In2AgAsSe2 (I-4m2, #119)
functional: optB88-vdW
G_Hill: 13.38 GPa
E_VRH: 36.56 GPa
single-crystal elastic constant C11: 71.38 GPa
single-crystal elastic constant C12: 26.26 GPa
single-crystal elastic constant C13: 39.14 GPa
single-crystal elastic constant C33: 58.05 GPa

ZnSrO2 (Cmcm, #63)
functional: DFT-LDA
E_form: -2.54 eV/atom

SnTi3 (Pm-3m, #221), +1.6% biaxial strain in the (001) plane
functional: r²SCAN+SOC
average DOS within approximately ±0.2 eV of the Fermi level: 1.257 states/eV per atom
average electron speed at the Fermi level: 2.050 10⁵ m/s
elastic strain energy: 2.091 meV per atom
mean in-plane normal stress in the tension-positive convention: 1.042 GPa

Mg3BN3 (P4/mmm, #123), at 10 GPa
functional: r²SCAN
G_Hill: 52.29 GPa
E_VRH: 141.9 GPa
single-crystal elastic constant C11: 364.6 GPa
single-crystal elastic constant C13: 75.41 GPa
single-crystal elastic constant C33: 345.0 GPa

CuYOSe (P4/nmm, #129)
functional: MACE-MPA-0 (machine-learned potential)
lowest q = 0 optical phonon frequency ν_opt (minus sign if imaginary): 33.16 cm-1

Ga2AlPO7 (Cm, #8)
functional: r²SCAN+D4
maximum phonon frequency at Γ (simulation cell): 1172 cm-1
Al3PO7–Ga3PO7 mixing energy (R3m endmembers as reference): 1.589 meV per atom

Cu7Ru (P4/mmm, #123)
functional: GGA-PBEsol
remark: without LO-TO splitting
highest phonon wavenumber at q = 0 (without LO–TO splitting): 260 cm-1

SrAu2Ga (R-3m)
functional: HSE
cell volume per atom: 24.1 A^3/atom

AcCsSeTe (R3m, #160), -2.4% uniaxial strain along [0001]
functional: DSH
calculated smallest valence-to-conduction band gap at the same k-point: 3.757 eV

HgCs2GeSe4 (I-42m, #121), -1.2% uniaxial strain along [110]
functional: DFT-LDA
elastic strain energy: 0.236 meV per atom
σ (uniaxial, tension positive): -0.198 GPa

Ru2Pt (I4/mmm)
functional: PBEsol+DMFT
largest screened d-shell local moment in the paramagnetic phase: 0.100 μ_B
maximum equal-time d-shell moment: 1.596 μ_B
mass enhancement factor: 1.179

In2Ba3O6 (I4/mmm, #139)
functional: r²SCAN50
calculated smallest valence-to-conduction band gap at the same k-point: 5.774 eV